Simulation summary

MACE-MPA-0 (machine-learned potential) gives CuGaSiO4 (Imma) a min. optical phonon freq. at Γ (imag. as negative) of -78.34 cm^-1. GGA-PBEsol predicts that GaBP2 (P3m1) (-1% uniaxial strain along [1-100]) has a min. optical phonon freq. at Γ (imag. as negative) of 113.3 cm^-1. HSE06 hybrid DFT predicts that NbTi2SiC4 (P3m1) has a min. optical phonon freq. at Γ (imag. as negative) of 84.33 cm^-1. r2SCAN+D4 gives Ba2ZnH6 (P-3m1) ((0001) biaxial strain, ε = +1.2%) a min. optical phonon freq. at Γ (imag. as negative) of 98.72 cm^-1, a ⟨ε∞⟩ of 5.255, a long-wavelength index of refraction (isotropic average) of 2.292 and a birefringence n∥ − n⊥ relative to the optic axis of -0.081. PET-OMat-S (machine-learned potential) predicts that PtCoNi2Si2 (P4mm) (using the PtPdNi2Si2 cell parameters) has a min. optical phonon freq. at Γ (imag. as negative) of 87.25 cm^-1. PBEsol+D3(BJ) predicts that AcScTeO6 (P312) (+2% [0001] uniaxial strain, lateral dimensions fixed) has a min. optical phonon freq. at Γ (imag. as negative) of 93.89 cm^-1. GGA-PBEsol predicts that Re3Si4 (I4/mmm) (at 16 GPa) has a min. optical phonon freq. at Γ (imag. as negative) of 84.68 cm^-1. r2SCAN meta-GGA predicts that Bi2TaNbO8 (P2) has a min. optical phonon freq. at Γ (imag. as negative) of 55.19 cm^-1, a ⟨ε∞⟩ of 6.013 and a long-wavelength index of refraction (isotropic average) of 2.452. r2SCAN+rVV10 gives ZrIr2SSe5 (Cm) (at 3 GPa) a min. optical phonon freq. at Γ (imag. as negative) of 73.70 cm^-1. GGA-PBEsol gives Cd3Zn3S2Te4 (Cm) (+1.5% biaxial strain in the (001) plane, other dimensions held) a min. optical phonon freq. at Γ (imag. as negative) of 25.02 cm^-1. GGA-PBEsol predicts that Ti3Rh (Cmcm) has a min. optical phonon freq. at Γ (imag. as negative) of 137.7 cm^-1, an e-ph coupling constant of 0.531 and an electronic MFP λe (T = 300 K) of 3.465 nm. HSE06 hybrid DFT gives Cr3Si-type V3Pt (under biaxial strain of +2.4% in the (001) plane, other dimensions fixed) a min. optical phonon freq. at Γ (imag. as negative) of 105.6 cm^-1. r2SCAN meta-GGA gives La3AuGa2 (P4/mmm) a min. optical phonon freq. at Γ (imag. as negative) of 44.76 cm^-1. r2SCAN meta-GGA predicts that CsKCaBrI3 (Imm2) (using the CsRbCaBrI3 cell parameters) has a min. optical phonon freq. at Γ (imag. as negative) of -39.55 cm^-1. GGA-PBEsol gives ZrAl3-type Pd3In (I4/mmm) (+2% biaxial strain in the (100) plane) a min. optical phonon freq. at Γ (imag. as negative) of 89.73 cm^-1. MACE-MPA-0 (machine-learned potential) predicts that Sb4AlNAs4 (I-4) (using the Sb4GaNAs4 cell parameters) (remark: doubtful: it relaxed to a cell whose proportions differ from the given one's by over 8%) has a min. optical phonon freq. at Γ (imag. as negative) of 20.05 cm^-1. DFT-LDA gives HfCl4 (I-42m) a min. optical phonon freq. at Γ (imag. as negative) of 71.15 cm^-1. r2SCAN meta-GGA predicts that geikielite (MgTiO3) ((11-20) biaxial strain, ε = +1%) has a min. optical phonon freq. at Γ (imag. as negative) of 220.7 cm^-1, a ⟨ε∞⟩ of 4.373 and a long-wavelength index of refraction (isotropic average) of 2.091. Experimentally, unstrained MgTiO3 (geikielite (hexagonal), R-3) has a refractive index of 2.19 (mean index). PET-MAD-S 1.6 (machine-learned potential) gives VRhCoZn (I-4m2) (at 20 GPa) a min. optical phonon freq. at Γ (imag. as negative) of 192.8 cm^-1. MACE-MPA-0 (machine-learned potential) predicts that YMgZnAl (F-43m) (at 1.5 GPa) has a min. optical phonon freq. at Γ (imag. as negative) of 123.9 cm^-1. GGA-PBEsol predicts that Mg3SeTe2 (I-4m2) has a min. optical phonon freq. at Γ (imag. as negative) of 46.03 cm^-1, a ⟨ε∞⟩ of 5.385, a long-wavelength index of refraction (isotropic average) of 2.321 and a birefringence n∥ − n⊥ relative to the optic axis of 0.008. DFT-LDA predicts that CaSn (Cmcm) has a min. optical phonon freq. at Γ (imag. as negative) of 55.94 cm^-1. r2SCAN meta-GGA predicts that Sn6STe5 (P-3m1) ((10-10) biaxial strain, ε = -3%) has a min. optical phonon freq. at Γ (imag. as negative) of -70.10 cm^-1. r2SCAN meta-GGA gives Sc2HfTe4 (Cmmm) ((001) biaxial strain, ε = +1%) a min. optical phonon freq. at Γ (imag. as negative) of 33.55 cm^-1. GGA-PBEsol predicts that Sr4SnTe5 (I4/mmm) (+1.5% uniaxial strain along [001]) has a min. optical phonon freq. at Γ (imag. as negative) of -52.06 cm^-1. BEEF-vdW gives double perovskite Sr2AlTaO6 a min. optical phonon freq. at Γ (imag. as negative) of 29.65 cm^-1. rVV10 predicts that TaVCSe2 (P3m1) has a min. optical phonon freq. at Γ (imag. as negative) of 100.1 cm^-1. SevenNet-l3i5 (machine-learned potential) predicts that Ca4Ag3AuSb4 (Imm2) has a min. optical phonon freq. at Γ (imag. as negative) of -49.66 cm^-1. r2SCAN meta-GGA gives Ti3Au (P4/mmm) ((001) biaxial strain, ε = -1%) a min. optical phonon freq. at Γ (imag. as negative) of 102.0 cm^-1. GGA-PBEsol predicts that Hf2W3Pt (R-3m) has a min. optical phonon freq. at Γ (imag. as negative) of 81.93 cm^-1. HSE06 hybrid DFT gives Pb2OSe (I-42d) a min. optical phonon freq. at Γ (imag. as negative) of -148.8 cm^-1. GGA-PBEsol gives InVO2 (R-3m) ([0001], [1-100] shear strain component = +1.5%) a min. optical phonon freq. at Γ (imag. as negative) of 51.62 cm^-1.